At the DFT-PBEsol level, TaMo₂Si₂C₅ (space group P3m1) shows an elastic constant C33 of 435.1 GPa, an elastic constant C44 of 41.77 GPa, a Poisson's ratio (Hill average) of 0.352, a longitudinal speed of sound in a polycrystal of 6.867 km/s, a transverse speed of sound in a polycrystal of 3.284 km/s and an elastic Debye temperature of 481.5 K.

According to DFT-PBEsol, zirconium aluminum oxide (Zr₆AlO) (space group R-3) has an elastic constant C33 of 207.8 GPa, an elastic constant C44 of 34.05 GPa, a Poisson's ratio (Hill average) of 0.343, a longitudinal speed of sound in a polycrystal of 5.152 km/s, a transverse speed of sound in a polycrystal of 2.518 km/s and an elastic Debye temperature of 314.7 K.

According to DFT-PBEsol, the Na-Cs compound Na₂Cs (space group P6₃/mmc) has an elastic constant C33 of 9.26 GPa, an elastic constant C44 of 2.52 GPa, a Poisson's ratio (Hill average) of 0.259, a longitudinal speed of sound in a polycrystal of 2.136 km/s, a transverse speed of sound in a polycrystal of 1.218 km/s and an elastic Debye temperature of 106.7 K.

At the DFT-PBEsol level, silver copper bromide (AgCu₂Br₄) (space group I-4) shows an elastic constant C33 of 25.66 GPa, an elastic constant C44 of 12.02 GPa, a Poisson's ratio (Hill average) of 0.323, a longitudinal speed of sound in a polycrystal of 2.381 km/s, a transverse speed of sound in a polycrystal of 1.217 km/s and an elastic Debye temperature of 137.5 K.